Computed values

At the r²SCAN level, TaNbCS (space group Imm2) shows an average volume per atom of 13 A^3/atom. At the PBE+D3 level, InAlN2 (space group Cm) shows an average volume per atom of 13 A^3/atom.